[DFT (r2SCAN)] C2HfN4 in #136, (101) slab: VBM depth below vacuum = 6.37 eV
[r2SCAN+U] O8ScTi3 in #2: density ρ = 3.65 g/cm^3, signed distance to the hull of all other phases (positive above) = 107 meV per atom
[r2SCAN+D4, quasi-harmonic to first order] Ga2SiS2 in P-3m1: axial thermal expansivity (1/c)(dc/dT) at 300 K from the r2SCAN meta-GGA = 11.0 ppm/°C
[r2SCAN+rVV10] In3S3Si4 in #164: calculated Eg = 1.11 eV